DFT results

Calculations on an O atom (bonded to 2 In and 1 Zn; 3.43 Å from the defect) at interstitial H (charge -1; as a hydroxyl; nearest metals In at 2.6 Å, In at 2.7 Å, Ga at 2.8 Å, In at 2.8 Å and In at 3.0 Å) in amorphous InGaZnO4 (cooled at 270 K/ps) with LAK on r2SCAN geometries (remark: such values missed their lab check; a learned potential made the glass; metals trap two of the electrons, and in HSE06 such forms are almost never as stable as charge +1; includes a lasting rearrangement of the glass) yield a quadrupole coupling C_Q of ¹⁷O of 4.44 MHz.